- ordered MgIn$_{0.75}$Ga$_{0.25}$ (P4/mmm, no. 123), (110)-oriented surface, 4.5 Å film: HSE12 (remark: doubtful: it includes the strain energy of another functional's geometry) γ$_{surf}$ 0.66 J/m^2